ordered Hf0.5Zr0.5O2 in Pc, S_O defect, at an O site coordinated by 2 Hf and 2 Zr (mean distance 2.19 Å), magnetic moment 1 μB in charge state +5 and 0 μB in charge state +4, metastable configuration in charge state +5 by DD-r²SCAN (remark: it has rearranged away from the named sites; one charge is never the lowest (negative U); an unsure charge correction; a lower structure may be missing; such values missed their lab check) => luminescence band width at 0 K for capture of an electron by the defect with charge +5 0.55 eV
carbon in Fd-3m, Ir_C defect, M_tot = 1 μ_B at q = 0, M_tot = 0 μ_B at q = -1 by DD-r²SCAN (remark: such values missed their lab check) => luminescence band width at 0 K for capture of an electron by the defect with charge 0 0.20 eV, photoluminescence linewidth at 0 K for recombination of a valence-band hole with the defect in charge state -1 0.17 eV
zinc-blende silicon carbide, Zn_Si defect, M_tot = 1 μ_B at q = -1, M_tot = 0 μ_B at q = -2 by DD-r²SCAN (remark: such values missed their lab check) => luminescence band width at 0 K for capture of an electron by the defect with charge -1 0.40 eV, photoluminescence linewidth at 0 K for recombination of a valence-band hole with the defect in charge state -2 0.34 eV
α-Al2O3 in R-3c, Mo on Al's site, net spin 3 μB at charge 0 and 2 μB at charge -1 by HISS (remark: a lower electronic state was found; such values missed their lab check) => luminescence band width at 0 K for capture of an electron by the defect with charge 0 0.72 eV, photoluminescence linewidth at 0 K for recombination of a valence-band hole with the defect in charge state -1 0.77 eV